Calculated properties

| compound | space group | system | theory | a [Å] | unit-cell parameter c [Å] | volumetric mass density [g cm⁻³] | mean NN distance [Å] | shortest N–X distance (X in the first shell) [Å] | largest N–ligand distance in the first coordination shell [Å] |
|---|---|---|---|---|---|---|---|---|---|
| GaIn5N6 | P3m1 | +2.4% uniaxial strain along [0001] | GGA-PBEsol | 3.457 | 17.37 | 6.723 | 2.107 | 1.946 | 2.201 |